## hydroxylated monoclinic HfO2(-111) slab carrying 2.3 terminal OH groups, 2.3 bridging OH groups and 2.3 H2O molecules per square nanometer of surface, surface O atom (bonded to H and Hf, and to Zn of the adsorbate; 0.2 Å below the adsorbate-free surface's top heavy atom) beside the adsorbed product of the step O-H* + ZnEt2 → O-ZnEt* + C2H6, adsorbate coverage of 0.76 per nm²
r2SCAN+rVV10 results
remark: the product may have lower forms
internuclear distance of the oxygen-hydrogen bond: 0.96 Å
internuclear distance of the oxygen-hafnium bond: 2.13 Å
O–Zn bond length to the adsorbate: 1.97 Å

## α-cristobalite SiO2(101) with a surface OCH3 density of 4.9 nm⁻², O atom (in HO2; bonded to H and O; donating an H bond to O) of reacted O2 (turned into HO2 (with H from the slab, on C)), adsorbate coverage of 0.61 per nm²
r2SCAN+rVV10 results
remark: other products may be lower
internuclear distance of the oxygen-hydrogen bond: 0.97 Å
O-O bond distance: 1.46 Å
H···O distance of the donated hydrogen bond: 1.98 Å
vertical position with respect to the top non-H surface atom prior to adsorption: 0.2 Å